First-principles data

cristobalite-type BPO4 (space group I-4)
functional: r2SCAN0
calculated direct band gap: 10.77 eV